Computed values

a shorted capacitor of polar (Pca21) Hf0.5Zr0.5O2 (001) between W(110) electrodes, 8 cation planes thick, ordered alloy, bcc W strained to fit the film, abrupt single-domain model, polarization counted from cubic fluorite, with Zr in place of all the outermost cations at its top interface, polarized away from the top interface
functional: r²SCAN+rVV10
remark: not checked against measurements
shift of the top interface's electron barrier from the stoichiometric interface's: 0.04 eV

bixbyite indium oxide, C on the O site adjacent to H at an interstitial site (C_O–H_i), spin-polarized, total moment 1 μB at charge state +2 and 0 μB at charge state +1
functional: HSE06 + one-dimensional multiphonon theory
remark: it has rearranged away from the named sites; one charge is never the lowest (negative U); a lower electronic state was found; other routes probably dominate; such values missed their lab check badly, and real capture can be far faster
direct multiphonon capture cross-section at 300 K (electron capture at charge +2): 1.2e-15 cm²
direct multiphonon capture cross-section at 150 K (electron capture at charge +2): 9.4e-16 cm²
direct multiphonon capture cross-section at 450 K (electron capture at charge +2): 1.3e-15 cm²
direct multiphonon capture coefficient at 300 K (electron capture at charge +2): 3.1e-08 cm³/s
activation energy of the capture cross-section near 300 K (electron capture at charge +2): 0.01 eV

*C2H6 → *C2H5 + *H on NiAl(100) (Al-terminated)
functional: rev-vdW-DF2
remark: this method missed its lab check
activation barrier from the adsorbed reactant: 0.88 eV
energy of the transition state relative to the gas-phase reactant: 0.69 eV

reaction 31 NiCp(NO)(g) + 31 SiHCl3(g) + 105 H2(g) → Ni31Si12(s) + 31 CpH(g) + 19 SiCl2(g) + 55 HCl(g) + 31 NH3(g) + 31 H2O(g)
functional: rev-vdW-DF2
remark: this method missed its lab check, putting depositions too far uphill
electronic reaction energy: -50.86 eV
reaction free energy with each gas at 1 bar (200 °C): -47.55 eV
reaction free energy with each gas at 1 bar (300 °C): -49.89 eV
reaction free energy with each gas at 1 bar (400 °C): -51.92 eV

the reaction NH* → H* + N* on Al/Co-terminated CoAl(110) precovered with 6.6 Al(CH3) per nm², 0.91 nm² cell
functional: r²SCAN+rVV10//rev-vdW-DF2
remark: the same calculation in rev-vdW-DF2 missed its lab check on clean surfaces' barriers; the barrier may be too high, as the path starts above the reactants' lowest state; the layer rearranges into a higher form than its reference, and a lower one may exist; the slab's lower magnetic state isn't used
reverse activation barrier from the separately adsorbed products: 1.55 eV
energy of the transition state less that on the clean surface, both relative to the gas: 0.98 eV

the aqueous cleavage of the Ge-Ge bond of GeH2-Ge on an edge of a ten-atom cage cut from germanium and capped with H, as on a (100) face (a cluster model of germanium) by HF2⁻, 3 further explicit waters, etchant at 1 mol/L, direct path with no adduct
functional: PBE0-D3(BJ)/SMD//B3LYP-D4
remark: this method missed its lab check; no saddle was found, so a constrained structure stands in for it
Gibbs energy of the first transition state relative to the separated reactants (Ge-F forms, Ge-Ge breaks and 2 H transfers, 25 °C): 148.9 kJ/mol

gaseous Mg(NH2)(OiPr), name: amido(isopropoxo)magnesium
functional: binary-encounter-Bethe (BEB) theory on G0W0 levels//ωB97X-D3(BJ)
remark: not checked against measurements
total electron-impact ionization cross section at 70 eV: 16.6 Å²
total electron-impact ionization cross section at 100 eV: 16.1 Å²
total electron-impact ionization cross section at 200 eV: 12.8 Å²
total electron-impact ionization cross section at 500 eV: 7.47 Å²
total electron-impact ionization cross section at 1000 eV: 4.52 Å²

hydroxylated monoclinic ZrO2(001) slab carrying 7.5 bridging OH groups per square nanometer, band of the bend of OH bonded to two Zr (the 3rd highest in wavenumber of 4 such; 3 modes per cell) at the reacting site after the step O-H* + MoO2Cl2 → O-MoO2Cl* + HCl, 1.1 nm² surface cell
functional: rev-vdW-DF2
remark: such values missed their lab check in r2SCAN+rVV10; the product may have lower forms
harmonic wavenumber (intensity-weighted mean): 728 cm-1

dissociation of adsorbed NH3 into adsorbed NH2 and H on PF3-precovered Mo(110) (3.6 PF3 per nm²), supercell area of 1.12 nm²
functional: optB88-vdW//rev-vdW-DF2
remark: the same calculation in rev-vdW-DF2 missed its lab check on clean surfaces' barriers; any barrier to entering the layer is left out
energy of the transition state relative to the gas-phase reactant: -0.55 eV

rutile titanium dioxide (space group P42/mnm), Pt on the Ti site (Pt_Ti), charge +2, spin 1, about C1 symmetry, nucleus: Ti with 6 O at 1.81 to 2.14 Å, 2.14 Å from the atom with the most spin, mean of 2 alike
functional: PBEsol on HSE06 geometries
remark: hardly checked against measurements for such a metal
isotropic ⁴⁷Ti hyperfine coupling a: 1.01 MHz
axial ⁴⁷Ti hyperfine coupling b (A∥ = a + 2b): -0.08 MHz

unpassivated (0001) face of hexagonal La2O3, ordered monolayer of the phosphonic acid C10H6F17O3P (R-PO(OH)2 → RPO3H* + H*, R = 1H,1H,2H,2H-perfluorodecyl, H* on a surface anion), grafting density 3.74 molecules/nm², 2 per simulation cell
functional: rev-vdW-DF2
remark: this kind of calculation missed its lab check; such changes were mostly too negative; protons moved, so the layer isn't quite the equation's product; includes a rearrangement of the surface
change in work function on coating (the step in the vacuum level, with no band bending): 1.83 eV

PZT 50/50 (space group R3m), Rh on the Zr site (Rh_Zr)
functional: DFT-r2SCAN
remark: this charge state isn't settled
distance from the Rh atom to its nearest neighbour, O (charge +5): 1.90 Å
displacement of the Rh atom from the lattice site (charge +5): 0.21 Å

otherwise H-covered Si(110), band of the bend of SiH bonded to Ge and two Si (4 modes per cell) at the reacting site after the step Si2H6(g) → Si2H5* + H* (at two bonded surface atoms (bare Si and bare Ge)), 1.3 nm² cell
functional: DFT-PBEsol
remark: not checked against measurements; the product may have lower forms
infrared intensity (per cell, field normal to the surface): 2.7 km/mol

amorphous Ga-Zn oxide (Ga:Zn = 1:2), O atom (bonded to 1 Ga and 3 Zn; 3.13 Å from the defect) at an O vacancy holding one H (charge -1; as H on metal; the missing O was bonded to 1 Ga and 2 Zn; nearest metals Zn at 1.3 Å, Zn at 2.0 Å, Ga at 2.7 Å, Ga at 3.2 Å and Ga at 3.4 Å)
functional: HSE06 on r²SCAN geometries
remark: such values missed their lab check; a learned potential made the glass; metals trap two of the electrons, and in HSE06 such forms are almost never as stable as charge +1
quadrupole coupling C_Q of ¹⁷O: 2.96 MHz

4H-silicon carbide, S on the C site adjacent to vanadium on the Si site, 4H polytype, charge 0, spin 3/2, on the quasi-cubic site of C and the quasi-cubic site of Si, about Cs symmetry, nucleus: Si with 4 C at 1.83 to 1.93 Å, 2.68 Å from the atom with the most spin
functional: r²SCAN on HSE06 geometries
remark: the isotropic part lacks core polarization
isotropic ²⁹Si hyperfine coupling a: -8.81 MHz
axial ²⁹Si hyperfine coupling b (A∥ = a + 2b): -0.63 MHz

SiH3Cl adsorbed on CsCl-type RuSi(110), Ru/Si termination, O precoverage 13.4 nm⁻², supercell area of 0.97 nm²
functional: RPBE//rev-vdW-DF2
remark: the same calculation in rev-vdW-DF2 missed its lab check on clean surfaces; the surface itself rearranges; the layer rearranges into a lower form than its reference; it may split as it lands; the layer has a lower arrangement that the search missed; may include a further rebuilding of the surface
adsorption energy (negative if bound): 0.16 eV